Calculations on an intermediate of the gas-phase protolysis IrCl(CO)3 + CH3CH(CH3)OH → Ir(CH3CH(CH3)O)(CO)3 + HCl (singlet, whose only reacting bonds are the old H-O and the new Ir-O, off the path) with ωB97X-D3(BJ) yield an iridium–chlorine distance for the bond that the reaction cleaves of 3.58 Å, an Ir-Cl MBO (bond broken on reaction) of 0.03, a hydrogen–oxygen distance for the bond that the reaction cleaves of 1.03 Å, a H-O MBO (bond broken on reaction) of 0.73, an Ir–O distance (bond formed in the reaction) of 2.08 Å and a Mayer bond order of the Ir–O bond formed in the reaction of 0.43.
Calculations on tungsten monocarbide (WC) [P-6m2] (structure type WC, [0001] tensile test at a constant 4 GPa confining pressure, otherwise relaxed, stress and strain zeroed after hydrostatic loading) with r2SCAN (remark: past the first instability in r2SCAN) yield a transverse strain perpendicular to the loading direction and to [2-1-10] at 15% tensile strain of -2.2 %, a transverse strain perpendicular to the loading direction and to [2-1-10] at 17.5% tensile strain of -2.5 %, a transverse strain perpendicular to the loading direction and to [2-1-10] at 20% tensile strain of -2.8 %, a transverse strain perpendicular to the loading direction and to [2-1-10] at 22.5% tensile strain of -3.2 %, a transverse strain perpendicular to the loading direction and to [2-1-10] at 25% tensile strain of -3.7 % and a transverse strain perpendicular to the loading direction and to [2-1-10] at 27.5% tensile strain of -4.1 %.
With r2SCAN+rVV10//rev-vdW-DF2, we obtain for SiH2Cl2* → SiH2Cl* + Cl*, Co/Si-terminated CoSi(100), 1.3 iPr-amd nm⁻² precoverage (1.56 nm² cell, iPr-amd: N,N'-diisopropylacetamidinate) (remark: not checked against measurements; it may split as it lands; the slab's lower magnetic state isn't used) an energy of reaction with all species adsorbed separately of -0.44 eV.
Calculations on a surface Mo atom (bonded to 10 Mo, and to N of the adsorbate; 0.2 Å above the adsorbate-free surface's top heavy atom; one of 3 alike) beside intact adsorbed Hf(NEtMe)4 on clean Mo(110) (adsorbate coverage of 0.65 per nm²) with RPBE ΔSCF on r2SCAN+rVV10 geometries (remark: its lab check passed, but had no case like this) yield a Mo 3d5/2 BE (vs. EF, one-point calibration to experiment) of 227.76 eV and a Mo 3d5/2 chemical shift referenced to the substrate's own Mo 3d5/2 line of -0.14 eV.
With r2SCAN on r2SCAN+rVV10 geometries, we obtain for a t-ZrO2 (101) slab in vacuum (P42/nmc, 6 cation layers) (indexed on a 3.6 × 3.6 × 5.2 Å cell, with 2 H2O taken up on each face, doped with 1 Ge for Zr per 45 Å² cell, dopants in the outermost cation layer) (remark: not checked against measurements) a reaction energy for Ge doping that consumes rutile GeO2 and yields monoclinic ZrO2 of -0.087 eV per Ge.
Calculations on the etch step (*Ge)2GeCl2 → the surface without it + GeCl2(g) (GeCl2 leaving; once the site has reacted with 1 HCl) on Ge(100)-(2×1):H with one H per dimer atom (simulation cell of 1.28 nm²) with rev-vdW-DF2//r2SCAN+rVV10 (remark: not checked against measurements) yield a reaction energy with the products still on the surface, before desorption of 1.39 eV.
With r2SCAN+rVV10 on rescaled rev-vdW-DF2 geometries, we obtain for Si/Ti-terminated C54-TiSi2(131) with one Si atom 4.6 Å below the surface replaced by Mo (a < b < c setting) (remark: the same calculation in rev-vdW-DF2 missed its lab check on pure metals) an E_sub (Mo replacing Si, solid Mo and Si as references) of 1.76 eV.
Calculations on aluminum and vanadium co-doped o-HfO2 (Pbcn), dopant contents 3.12% Al and 3.12% V of cation sites (zero stress, one Hf30AlVO64 special quasirandom structure (SQS)) with r2SCAN+rVV10 (remark: not checked against measurements) yield a relative energy (polar Pca2_1 phase = 0) of 30.0 meV per formula unit.
Calculations on adsorbed CH3OH → adsorbed CH2OH + adsorbed H on Ir(111) bearing 2.5 Me-amd ligands per nm² (1.61 nm² cell, Me-amd: N,N'-dimethylacetamidinate) with RPBE//rev-vdW-DF2 yield an activation barrier relative to the adsorbed reactant of 1.34 eV, a reverse Ea relative to isolated adsorbed products of 0.84 eV and a transition-state energy referenced to the vapor-phase reactant of 1.15 eV.
With PBEsol, we obtain for in-plane Re diffusion at the Rh(111)/TiN(111) coincidence interface (Ti-terminated TiN) (16:13 lattice match, 13.9° rotation, strains of -0.4% and -0.4% in TiN) (remark: the same calculation in r2SCAN missed its lab check; an idealized interface) an energy of substitutional Re relative to the lowest-energy Re configuration there of 0.00 eV.
With PBEsol ΔSCF on r2SCAN+rVV10 geometries, we obtain for an F atom (bonded to C; one of 4 alike) of intact adsorbed hexafluoroacetylacetone (enol) on clean (10-10)-oriented AlN surface (adsorbate coverage of 1.08 per nm²) (remark: not checked against measurements; at best metastable, as a reacted form is lower) a core-level F 1s binding-energy shift (relative to F bonded to C in gaseous Hhfac, a weighted mean over 5 such atoms) of -0.47 eV.
Calculations on a 3-atom Ta cluster on the bare TaC(100) surface (lowest-energy geometry found, no chemical reaction with the support) with PBEsol (remark: the same calculation in r2SCAN+rVV10 missed its lab check; the intact adatom is only metastable; rests on an intact structure that is metastable against reacting with the surface) yield an energy gain per atom on clustering of isolated adatoms (positive if clustering is favourable) of 1.32 eV and an energy to remove one atom from the cluster as an isolated adatom of 1.78 eV.